Calculated properties

Formula & Symmetry & System & Theory & Remark & Result \\
\hline
rhombohedral Al2PBi & R3m, no. 160 & (11-20) plane strained biaxially by +1.5%, remaining dimensions unchanged & PET-OMat-S (machine-learned potential) & - & energy relative to the unstrained structure 4.486 meV per atom; average in-plane stress (σxx + σyy)/2 (tensile > 0) 1.773 GPa \\
monoclinic Nb4TiCN4 & C2/m, no. 12 & under uniaxial strain of +3% in the [100] direction, other dimensions fixed & PET-OMat-S (machine-learned potential) & - & energy relative to the unstrained structure 12.31 meV per atom; σ (uniaxial, tension positive) 11.76 GPa \\
cubic strontium titanium oxide & - & under biaxial strain of -1% in the (111) plane & PET-MAD-S 1.6 (machine-learned potential) & - & energy relative to the unstrained structure 2.779 meV per atom; average in-plane stress (σxx + σyy)/2 (tensile > 0) -3.780 GPa \\
anatase TiO2 & I41/amd & -0.75% uniaxial strain along [001] & PBE & - & energy relative to the unstrained structure 0.267 meV per atom; σ (uniaxial, tension positive) -0.799 GPa \\
Ag3Au5 & I4/mmm & +1% biaxial strain in the (110) plane & PBEsol & - & energy relative to the unstrained structure 0.851 meV per atom; average in-plane stress (σxx + σyy)/2 (tensile > 0) 0.829 GPa \\
tetragonal PZT 50/50 (Pb2ZrTiO6) & P4mm, no. 99 & under biaxial strain of -3.6% in the (100) plane & CHGNet 0.3.0 (machine-learned potential) & - & energy relative to the unstrained structure 15.83 meV per atom; average in-plane stress (σxx + σyy)/2 (tensile > 0) -4.904 GPa \\
CuAu-ordered GaP0.5As0.5 & - & (001) plane strained biaxially by +1.6%, remaining dimensions unchanged & GFN1-xTB (tight binding) & - & energy relative to the unstrained structure 4.967 meV per atom; average in-plane stress (σxx + σyy)/2 (tensile > 0) 2.081 GPa \\
ordered Hf0.5Ti0.5Se2 & - & sheet, +2% uniaxial strain along the shortest lattice vector & LDA & - & energy relative to the unstrained structure 3.289 meV per atom; uniaxial stress (tension positive) 1.375 N/m \\
SiSe2 & P3121 & +1% biaxial strain in the (0001) plane, other dimensions held & PBEsol & - & energy relative to the unstrained structure 0.610 meV per atom; average in-plane stress (σxx + σyy)/2 (tensile > 0) 0.598 GPa \\
trigonal cadmium metaarsenate (CdAs2O6) & P-31m, no. 162 & under biaxial strain of +3% in the (0001) plane & PBEsol & - & energy relative to the unstrained structure 23.45 meV per atom; average in-plane stress (σxx + σyy)/2 (tensile > 0) 11.09 GPa \\
zinc blende Si0.5Ge0.5 & - & under biaxial strain of -1.5% in the (001) plane & GFN1-xTB (tight binding) & - & energy relative to the unstrained structure 3.884 meV per atom; average in-plane stress (σxx + σyy)/2 (tensile > 0) -1.822 GPa \\
rhombohedral AgScS2 & R3m, no. 160 & +4.5% [0001]/[11-20] shear strain & PET-OMAD-S (machine-learned potential) & - & energy relative to the unstrained structure 1.908 meV per atom; τ 0.636 GPa \\
hexagonal Rh6MgP4 & P-6m2, no. 187 & under biaxial strain of +2% in the (0001) plane & PET-MAD-S 1.6 (machine-learned potential) & - & energy relative to the unstrained structure 8.469 meV per atom; average in-plane stress (σxx + σyy)/2 (tensile > 0) 4.695 GPa \\
tetragonal Hf4ScN5 & I4/m, no. 87 & under uniaxial strain of -3% in the [110] direction, other dimensions fixed & PBE & doubtful & energy relative to the unstrained structure 18.00 meV per atom \\
SnZrSSe3 & - & sheet, ε = +3.6% along the shortest lattice translation, zero transverse strain & PBE & - & energy relative to the unstrained structure 8.773 meV per atom; uniaxial stress (tension positive) 1.660 N/m \\
CoAg3Cu2Sn6 & P-3m1 & +3% uniaxial strain along [11-20] & PET-OMat-S (machine-learned potential) & - & energy relative to the unstrained structure 1.311 meV per atom; σ (uniaxial, tension positive) 0.756 GPa \\